First-principles data

wurtzite GaN doped with 8.33% Y on the cation sites, stress-free, one quasi-random Ga44Y4N48 cell, single domain
functional: HSE06 hybrid DFT
remark: not checked against measurements
piezoelectric constant e33: 1.11 C/m²
piezoelectric constant e31: -0.49 C/m²
piezoelectric constant e15: -0.30 C/m²
piezoelectric constant e31,f of a clamped film: -0.85 C/m²

polar orthorhombic (Pca21) ZrO2 with Ca on 3.12% of the cation sites and compensating vacancies on 1.56% of the O sites, (001) film at +1% biaxial strain, one quasi-random Zr31CaO63 cell, single domain, axis 1 the long one and 3 along the polarization as counted from fluorite
functional: DFT (PBEsol)
remark: not checked against measurements
piezoelectric constant e33: -1.68 C/m²
piezoelectric constant e31: -1.82 C/m²
piezoelectric constant e32: -1.82 C/m²
piezoelectric constant e15: -0.35 C/m²
piezoelectric constant e24: 0.66 C/m²

wurtzite GaN co-doped with Be (8.33% of cation sites) and Ge (8.33% of cation sites), stress-free, one quasi-random Ga40Be4Ge4N48 cell, single domain
functional: r2SCAN meta-GGA
remark: not checked against measurements
piezoelectric constant e33: 0.60 C/m²
piezoelectric constant e31: -0.37 C/m²
piezoelectric constant e15: -0.23 C/m²
piezoelectric constant e31,f of a clamped film: -0.51 C/m²

wurtzite Al0.67Sc0.33N doped with 8.33% Lu on the cation sites, stress-free, one quasi-random Al28Sc16Lu4N48 cell, single domain
functional: r2SCAN meta-GGA
remark: not checked against measurements
piezoelectric constant e33: 2.54 C/m²
piezoelectric constant e31: -0.71 C/m²
piezoelectric constant e15: -0.23 C/m²
piezoelectric constant e31,f of a clamped film: -2.44 C/m²